DFT results

- low-density non-crystalline InGaZnO₄ (mass density 4.75 g/cm³), O atom (bonded to 1 In, 1 Ga and 1 Zn; 2.64 Å from the defect) at an O vacancy holding one H (charge +1; as H on metal; the missing O was bonded to 2 Ga and 1 Zn; nearest metals Zn at 2.0 Å, Ga at 2.5 Å, Ga at 3.3 Å, In at 3.6 Å and In at 3.7 Å): r2SCAN meta-GGA (remark: not checked against measurements; a learned potential made the glass; includes a lasting rearrangement of the glass; without the cell's charged background, about 0.2 eV higher per unit of positive charge; with the core hole its sign may differ) O 1s binding energy shift in the initial-state approximation, relative to the O mean in the pristine film 0.57 eV, initial-state O 1s core-level shift (CLS) from the same atom's binding energy in the pristine structure -0.05 eV